Simulation summary

## amorphous Si<sub>3</sub>N<sub>4</sub> with 4.3×10¹⁴ cm⁻² NH<sub>2</sub> and 4.3×10¹⁴ cm⁻² NH, reaction N-H* + Hf(OiPr)4 → N-Hf(OiPr)3* + iPrOH (Hf(OiPr)4 = tetraisopropoxohafnium) at a full inhibitor layer of acetic acid (bound by AcOH + NH2* → C2H3O2* + NH3; 4.3 per nm²), supercell area 1.16 nm², p<sub>gas</sub> = 10 Pa
transition-state theory on optB88-vdW//r2SCAN+rVV10 results
remark: not checked against measurements; its edge-sharing tetrahedra may be unusually reactive; one patch of a glass that a learned potential made; the slab has a lower form; with estimated vibrations
log10 k<sub>r</sub> (reverse reaction, k<sub>r</sub> in s⁻¹) at 250 °C: 8.9
log10 of the reaction probability at 250 °C: -13.5